First-principles data

| compound | symmetry | case | functional | remark | result |
|---|---|---|---|---|---|
| ε-Au3In | - | r²SCAN meta-GGA geometry, axes labelled b, c, a from longest to shortest | r2SCAN + Boltzmann transport with a constant mean free path | this method missed its lab check; the mean Hall coefficient's sign depends on the scattering that is assumed; the bands' parts of the mean Hall coefficient nearly cancel, so unequal scattering could change even its sign | low-field Hall coefficient R0 for H ∥ a at T = 295 K -0.412 ×10⁻¹⁰ m³/C; ordinary Hall effect (OHE) coefficient in a weak b-axis magnetic field at 295 K (negative for electrons) 0.914 ×10⁻¹⁰ m³/C; normal Hall coefficient at 295 K in a weak magnetic field parallel to c (negative for n-type conduction) 0.493 ×10⁻¹⁰ m³/C; ordinary ⟨RH⟩ (295 K, B → 0, orientation average) 0.332 ×10⁻¹⁰ m³/C |
| niobium monosulfide | P-6m2 | relaxed using the r2SCAN functional | LAK + Boltzmann transport with a constant mean free path | the same calculation in r2SCAN missed its lab check | low-field Hall coefficient R0 for H ∥ a at T = 295 K -0.854 ×10⁻¹⁰ m³/C; normal Hall coefficient at 295 K in a weak magnetic field parallel to c (negative for n-type conduction) -1.27 ×10⁻¹⁰ m³/C; ordinary ⟨RH⟩ (295 K, B → 0, orientation average) -0.992 ×10⁻¹⁰ m³/C |